{"compound": "CoMnMo8Ni4Pt2", "space_group": "I4/mmm, tetragonal", "method": "BLYP", "remark": "doubtful: it includes the strain energy of another functional's geometry", "formation energy [eV/atom]": 0.00}
{"compound": "AlB2-type molybdenum diboride", "method": "r²SCAN", "density of states within about 0.2 eV of the Fermi level [states/eV per atom]": 0.478, "mean Fermi velocity [10⁵ m/s]": 6.688}
{"compound": "chalcopyrite CdGeAs2", "space_group": "I-42d", "system": "Sn substituting for Ge, 1 in 8", "method": "PW91", "remark": "doubtful: it includes the strain energy of another functional's geometry", "substitution energy [eV]": -0.11}
{"compound": "AgAu2", "space_group": "Immm, orthorhombic", "method": "MACE-MPA-0 (machine-learned potential)", "volume [Å³/atom]": 18.0}
{"compound": "Zr4CuHg", "space_group": "P4/mmm", "method": "SevenNet-l3i5 (machine-learned potential)", "volume [Å³/atom]": 21.2}
{"compound": "AlGaO3 (0001) surface", "space_group": "R-3, rhombohedral", "system": "4.4 Å thick layer", "method": "GGA-PBEsol", "ionization potential [eV]": 5.94}
{"compound": "Ba2P", "space_group": "R-3m, rhombohedral", "method": "WC", "density of states within about 0.2 eV of the Fermi level [states/eV per atom]": 0.537, "mean Fermi velocity [10⁵ m/s]": 3.549}
{"compound": "Mo2SSe3", "space_group": "P3m1, trigonal", "system": "neutral V_Mo (next to 3 S and 3 Se), 24-atom supercell, referenced to the pure elements", "method": "MACE-MPA-0+D3(BJ) (machine-learned potential)", "formation energy [eV]": 4.44}
{"compound": "Al2As2GaP (100) surface", "space_group": "I-4m2, tetragonal", "system": "8.0 Å thick layer", "method": "rSCAN", "ionization potential [eV]": 5.63}
{"compound": "MoSeTe", "space_group": "R3m, rhombohedral", "system": "nanosheet, 3 layers thick", "method": "PBE+D3(BJ)", "calculated smallest direct gap [eV]": 0.448}
{"compound": "Al4As5Ga (100) surface", "space_group": "I-4, tetragonal", "system": "18.0 Å thick layer", "method": "PET-MAD-S 1.6+D3(BJ) (machine-learned potential)", "surface energy [J/m2]": 1.59}
{"compound": "Nb2WMo2", "space_group": "I4/mmm", "system": "(101) surface, 6.3 Å film", "method": "GGA-PBE", "work function [eV]": 3.63}
{"compound": "hafnium titanate (HfTiO4)", "space_group": "Pmn21, orthorhombic", "system": "(100) facet, 7.8 Å thick layer", "method": "PBEsol+U", "ionization potential [eV]": 7.29}
{"compound": "Br6CaCs2Zn (110) surface", "space_group": "Fm-3m, cubic", "system": "11.8 Å thick layer", "method": "GGA-PBE", "electron affinity [eV]": 3.63}
{"compound": "CoNiGe2", "space_group": "Pmc21", "system": "(010) surface, 5.9 Å film", "method": "GGA-PBE", "work function [eV]": 4.34}
{"compound": "1T-titanium diselenide", "system": "nanosheet, 1 monolayer", "method": "r²SCAN", "density of states within about 0.2 eV of the Fermi level [states/eV per atom]": 0.250}
{"compound": "InAlNSb", "space_group": "R3m", "method": "LDA", "lattice constant a [Å]": 3.836, "lattice constant c [Å]": 19.63}
{"compound": "HfO8Si2Zr", "space_group": "I-4, tetragonal", "system": "Cl_O (site 1 of 2), 1 out of 16", "method": "GGA-PBEsol", "remark": "doubtful", "substitution energy [eV]": 6.23}
{"compound": "1T-chromium ditelluride", "space_group": "P-3m1, trigonal", "system": "nanosheet, 5 layers thick", "method": "vdW-DF-C09", "density of states within about 0.2 eV of the Fermi level [states/eV per atom]": 0.529, "spin polarisation near the Fermi level [%]": 50.32, "largest spin moment on one atom [μB]": 2.715}
{"compound": "AlGaO6Te (100) surface", "space_group": "P-421m, tetragonal", "system": "4.6 Å thick layer", "method": "HSE06@PBE", "calculated band gap [eV]": 3.55}
{"compound": "VMoN2", "space_group": "P63/mmc", "system": "neutral Mo vacancy, 32-atom cell", "method": "GGA-PBE", "mean outward shift of the defect site's first shell of neighbours [Å]": 0.007, "largest shift of a host atom [Å]": 0.081}
{"compound": "H2KP", "space_group": "P21/m, monoclinic", "method": "GGA-PBE", "electron effective mass [m_e]": 0.38}
{"compound": "CdMg2O6Zn3", "space_group": "Cm, monoclinic", "system": "neutral Cd_Mg (site 1 of 2), 24-atom supercell, referenced to the pure elements", "method": "SevenNet-l3i5 (machine-learned potential)", "formation energy [eV]": 3.49}
{"compound": "gallium selenide (GaSe)", "system": "neutral Ga_Se in a sheet, 36-atom host supercell", "method": "GGA-PBEsol", "remark": "doubtful", "net spin moment of the cell [μB]": 1}
{"compound": "Cs2CrFeCl6", "space_group": "C2/m", "method": "GGA-PBEsol", "formation energy [eV/atom]": -1.39}
{"compound": "NbW", "space_group": "Cmme", "system": "(010) surface, 6.9 Å film", "method": "LDA", "remark": "doubtful: it includes the strain energy of another functional's geometry", "surface energy [J/m2]": 3.17}
{"compound": "As2GaIn2Sb", "space_group": "P3m1, trigonal", "method": "HSE", "calculated gap between filled and empty levels [eV]": 0.000}
{"compound": "Al3As3GaP (010) surface", "space_group": "Cm, monoclinic", "system": "6.0 Å thick layer", "method": "GGA-PBE", "ionization potential [eV]": 5.36}
{"compound": "Ag6K3NbP2S12", "space_group": "I222, orthorhombic", "method": "MACE-MPA-0 (machine-learned potential)", "formation energy [eV/atom]": -0.56}
{"compound": "ZrGa3", "space_group": "I4/mmm", "system": "(100) surface, 7.7 Å film", "method": "LDA", "calculated band gap [eV]": 0.00}
{"compound": "GaIn2Sb3 (100) surface", "space_group": "I-4m2, tetragonal", "system": "6.9 Å thick layer", "method": "GGA-PBE", "mean distance to the nearest neighbour [Å]": 2.790, "distance between the film's outermost nuclei [Å]": 5.250, "shortest distance between two atoms [Å]": 2.696}
{"compound": "Bi2Te2Se", "space_group": "R3m", "system": "sheet, 2 layers", "method": "HSE06@PBE", "remark": "doubtful", "electron affinity [eV]": 4.88}